* ferroelectric orthorhombic hafnium oxide, -2.25% uniaxial strain along [001], other dimensions held: HLE16 orientationally averaged effective hole mass (harmonic average) 2.082 m_e
* Cs3VO2S2 (Imm2): DFT (PBEsol) orientationally averaged effective hole mass (harmonic average) 3.691 m_e